PET-OMAD-S (machine-learned potential) run on Ge3Si3N8 [P-6], biaxial ε_∥ = -1%, (0001) plane (remark: without LO-TO splitting) finished: highest Γ-point phonon frequency = 991 1/cm
PET-MAD-S 1.6+D3(BJ) (machine-learned potential) run on trigonal Se [P3221], -1.6% biaxial strain in the (0001) plane (remark: doubtful: it relaxed to a cell whose proportions differ from the given one's by over 8%; without LO-TO splitting) finished: highest Γ-point phonon frequency = 216 1/cm; vs measured: unstrained Se (trigonal, P3121): highest zone-centre phonon 237 cm⁻¹ (A1 mode, Raman scattering)
MACE-MPA-0 (machine-learned potential) run on HfAg5Sn2 [Pmm2] (remark: without LO-TO splitting) finished: highest Γ-point phonon frequency = 148 1/cm
PET-OMat-S (machine-learned potential) run on RuRhCo2Al4 [Pmm2] (remark: without LO-TO splitting) finished: highest Γ-point phonon frequency = 379 1/cm